DFT results

Calculations on bis(cyclopentadienyl)cobalt adsorbed on methylated amorphous SiO2 (a model of SiOCH), with 2.8 Si-CH3 and 1.4 OH per nm² (1.45 nm² cell, gas at 10 Pa) with transition-state theory on rev-vdW-DF2//r2SCAN+rVV10 (remark: not checked against measurements; one patch of a glass that a learned potential made; the slab may have a lower form) yield a log10 of the equilibrium site occupancy (fraction of sites) by the intact molecule at 250 °C, neglecting reactions of -8.2.